At the r²SCAN level, KLi2SbS4 (I-42m) shows an abs(CQ) for Li of 0.152 MHz, a highest nuclear quadrupole resonance frequency of lithium of 0.076 MHz, an electric field gradient Vzz at Sb of -0.84 ×10²¹ V/m², a Sb-site field-gradient asymmetry parameter of 0.00, an abs(CQ) for Sb of 11.0 MHz and a highest nuclear quadrupole resonance frequency of antimony of 3.30 MHz.
At the r²SCAN level, LiLaMg11 (C2/m) shows an abs(CQ) for La of 18.0 MHz and a highest nuclear quadrupole resonance frequency of lanthanum of 3.83 MHz.
According to r²SCAN, Sc2ZrC2 (R-3m) has an abs(CQ) for Zr of 6.78 MHz, a highest nuclear quadrupole resonance frequency of zirconium of 2.03 MHz, an electric field gradient Vzz at C of 0.31 ×10²¹ V/m² and a C-site field-gradient asymmetry parameter of 0.00.
According to r²SCAN, Co2Ni2Ir (C2/m) has an abs(CQ) for Ni of 4.49 MHz and a highest nuclear quadrupole resonance frequency of nickel of 2.31 MHz.
At the r²SCAN level, Nb2MnSi2 (P4/mbm) shows an abs(CQ) for Mn of 2.89 MHz, a highest nuclear quadrupole resonance frequency of manganese of 0.867 MHz, an electric field gradient Vzz at Si of -1.69 ×10²¹ V/m² and a Si-site field-gradient asymmetry parameter of 0.70.
According to r²SCAN, Ba2InGa3Ge4 (P-4m2) has an abs(CQ) for In of 100 MHz and a highest nuclear quadrupole resonance frequency of indium of 16.7 MHz.
At the r²SCAN level, BaAu3Ga (P4/nmm) shows an abs(CQ) for Ga of 10.0 MHz and a highest nuclear quadrupole resonance frequency of gallium of 5.01 MHz.
According to r²SCAN, CaAg4ZnGa2 (R-3m) has an abs(CQ) for Zn of 1.66 MHz, a highest nuclear quadrupole resonance frequency of zinc of 0.497 MHz, an electric field gradient Vzz at Ga of 6.73 ×10²¹ V/m², a Ga-site field-gradient asymmetry parameter of 0.00, an abs(CQ) for Ga of 27.8 MHz and a highest nuclear quadrupole resonance frequency of gallium of 13.9 MHz.